Calculated properties

[SevenNet-l3i5 (machine-learned potential)] Ta3NbN4O4 (Cm), -1% biaxial strain in the (100) plane: strain energy = 2.494 meV atom⁻¹, average in-plane stress (tensile positive) = -2.885 GPa
[DFT-PBE] Ni8As6BiSb (Fmm2, no. 42), +3% strain along the [001] axis, no transverse cell relaxation: nearest-neighbor distance averaged over all atoms = 2.479 Å, minimum first-shell coordination distance d_min of Sb = 2.578 Å, maximum first-shell bond length around antimony = 2.605 Å
[DFT-r2SCAN] Mg2GeO4 (P-3m1), +0.8% uniaxial strain along [11-20]: me* = 0.40 m0
[MS2] SbGaSe2Te, two-dimensional crystal: calculated band gap = 0.1 eV
[PET-OMat-S (machine-learned potential)] gallium(III) antimonide (GaSb), same cell size and shape as InSb: speed of sound (longitudinal, polycrystalline) = 3.162 km/s, transverse elastic wave velocity in the polycrystal = 2.183 km/s, θD^el = 213.2 K; vs measured: unstrained GaSb (zincblende, F-43m): Debye temperature 266 K (300 K)
[DFT-PBEsol] ZrWN2 (R-3m, no. 166): electronic density of states near the Fermi level (within about 0.2 eV) = 0.457 states/eV per atom, average Fermi velocity = 6.308 10⁵ m/s
[DFT-PBEsol] C7Sn (Cm, no. 8): electronic density of states near the Fermi level (within about 0.2 eV) = 0.216 states/eV per atom
[rev-vdW-DF2] W3HfSe6Te2 (P-6m2, no. 187): electronic density of states near the Fermi level (within about 0.4 eV) = 0.189 states/eV per atom
[DFT-PBEsol] Ga4Al2P5As (Cm, no. 8), +1% equibiaxial strain in (001): maximum first-shell bond length around aluminum = 2.436 Å, lattice strain Δd/d0 of the (001) planes = -0.763 %
[DFT-PBEsol] Ba3ZrTi2O9 (Pmm2, no. 25), uniaxial strain ∥ [010]: -2.4%: strain energy = 6.389 meV atom⁻¹, uniaxial stress (+ tensile, − compressive) = -6.214 GPa
[PET-OMat-S (machine-learned potential)] GaAlAs2 (Cm), +1% biaxial strain in the (001) plane: strain energy = 1.845 meV atom⁻¹, average in-plane stress (tensile positive) = 1.223 GPa
[DFT-PBE] Hf2Ta (P-3m1, no. 164), at p = 1 GPa: mean atomic volume = 21 Å^3/atom
[GW (G₀W₀@PBE)] lutetium orthotantalate (LuTaO4) (P-4m2, no. 115) (remark: doubtful): calculated minimum direct band gap = 2.871 eV
[DFT-PBE] ordered Mo0.25W0.75S0.5Se1.5, two-dimensional crystal, ε_biax = +1% in plane (remark: doubtful): EA = 3.9 eV
[PET-OMAD-S (machine-learned potential)] Mg2CdAsP (Pmm2, no. 25): mean atomic volume = 20 Å^3/atom
[PET-OMAD-S (machine-learned potential)] HfTi2V3N6 (C2/m), +1% uniaxial strain along [001]: strain energy = 1.313 meV atom⁻¹, uniaxial stress (+ tensile, − compressive) = 4.474 GPa